{"formula": "clean AlAs(110) surface", "case": "reaction AsH2C(CH3)3(g) → AsHC(CH3)3* + H* (dissociative adsorption; AsHC(CH3)3 goes to the Al atom and H to the As atom) at two bonded surface atoms (bare Al and bare As), 1.36 nm² cell", "xc": "r2SCAN+rVV10", "bond distance of the new As-Al bond in the product state [Å]": 2.47, "bond distance of the new H-As bond in the product state [Å]": 1.51}